Simulation summary

Compound; System; Functional; Remark; Result
initially bare amorphous InGaZnO4, then modified (O replaced by 2 F: 7.7 per nm²); recoil ejection of In from the surface, kick along the outward normal to the In atom, which has 2 In-O and 4 In-F bonds to the surface and lies 1.78 Å below the highest atom, 1.16 nm² cell at 0 K, one trajectory after a recoil of 8.822 eV, the departing fragment being the kicked atoms with any ligands that hung on them, less any that have broken away; r2SCAN molecular dynamics; "may be off, as the trajectory didn't conserve energy well; a learned potential made the glass"; "Δz of the departing fragment at 226.31 fs 3.52 angstrom; Δz of the departing fragment at 271.31 fs 4.02 angstrom"
clean Cu(111) + 27.3 H/nm²; recoil ejection of Cu from the surface, kick along the outward normal to the Cu atom, which has 9 Cu-Cu and 4 Cu-H bonds to the surface and lies 0.98 Å below the highest atom, 0.66 nm² cell at 0 K, one trajectory after a recoil of 6.027 eV, the departing fragment being the kicked atoms with any ligands that hung on them, less any that have broken away; r2SCAN molecular dynamics; may be off, as the trajectory didn't conserve energy well; "Δz of the departing fragment at 104.25 fs 3.51 angstrom; Δz of the departing fragment at 129.84 fs 4.00 angstrom; Δz of the departing fragment at 161.63 fs 4.52 angstrom; Δz of the departing fragment at 194.51 fs 5.02 angstrom; Δz of the departing fragment at 229.21 fs 5.51 angstrom"